Calculated properties

* shorted FeCAP made of (001)-oriented Pca21 Hf0.5Zr0.5O2 and (0001)-oriented, nitrogen-terminated MoN electrodes, 8 cation planes thick, ordered alloy, NiAs-type MoN strained to fit the film, abrupt single-domain model, polarization counted from cubic fluorite, at the interface that the polarization points away from: r2SCAN+rVV10 (remark: not checked against measurements; the electrode is strained by up to 8.1%; an electrode reconstructed; the film reconstructed here) areal density of contacts from the film's Hf to the electrode's N 3.8 per nm², shortest length of contacts from the film's Hf to the electrode's N 2.33 Å, mean length of contacts from the film's Hf to the electrode's N 2.33 Å, areal density of contacts from the film's Zr to the electrode's Mo 7.6 per nm², shortest length of contacts from the film's Zr to the electrode's Mo 3.80 Å, mean length of contacts from the film's Zr to the electrode's Mo 3.82 Å